Simulation summary

crystal & system & functional & remark & isotropic HFCC for ¹³C [MHz] & ¹³C anisotropic hyperfine parameter b (A∥ = a + 2b) [MHz] \\
\hline
4H-carborundum & pair made of vanadium on the silicon site and a carbon monovacancy, 4H polytype, charge +1, spin 1, on the hexagonal site of C and the hexagonal site of Si, about C3v symmetry, nucleus: C with 4 Si at 1.88 to 1.89 Å, 3.83 Å from the atom with the most spin, mean of 3 alike & r²SCAN on HSE06 geometries & in a test radical the isotropic part was over 25% off the all-electron value & 0.93 & 0.33 \\